Simulation summary

* HfZrSbAs (P-3m1), (11-20) slab, 5.8 Å thick film: GGA-PBEsol E_vac − EF 4.1 eV
* 4H-cadmium bromide, free-standing 2D crystal, 1L: LDA E_vac − E_CBM 4.1 eV
* Au2Cu8Si (C2/m), (100) surface, 19.0 Å film: GGA-PBEsol (remark: doubtful) mean density of states in a window of roughly ±0.2 eV centred on EF 0.301 states/eV per atom
* Ca2In8Ga (P4/mmm), neutral indium vacancy (site 2 of 3), vs. pure elements, 33 atoms/cell: r²SCAN ΔEf 0.8 eV
* Sc2NiIn8 (P4/mmm), neutral B interstitial, 33-atom cell, from the pure elements: r2SCAN+rVV10 ΔEf 2.0 eV
* Sn3TeSe3 (P21/m): MACE-MPA-0 (machine-learned potential) K0 28 GPa
* Fe3CoNi6 (P21/m), (010) surface, 8.0 Å film: GGA-PBEsol E_vac − EF 5.1 eV
* TlFeBr3 (Pnma), (001) slab, 7.5 Å thick film: optPBE-vdW (remark: doubtful: it includes the strain energy of another functional's geometry) surface energy 0.2 J m-2